Calculated properties

We ran GGA-PBE on Pb₂ZrHfO₆ (P4/mmm) (remark: doubtful) and found that its hole effective mass (harmonic mean over directions) is 0.450 mₑ.
When Rb₂TeBr₆ (Fm3̄m) (on the lattice of Rb2TeCl6) is calculated with GGA-PBE (remark: without LO-TO splitting), the top zone-centre optical mode is 205 cm^-1.
When Ge₃C (P3m1) (-0.8% uniaxial strain along [11-20]) is calculated with GGA-PBEsol, the DOS within ~0.2 eV of EF is 0.167 states/eV per atom, the E_strain is 0.439 meV atom⁻¹ and the stress along the uniaxial loading direction (positive for tension) is -0.875 GPa.
When Cs₂LiLaF₆ (Fm3̄m) is calculated with BLYP (remark: doubtful), the hole effective mass (harmonic mean over directions) is 4.591 mₑ.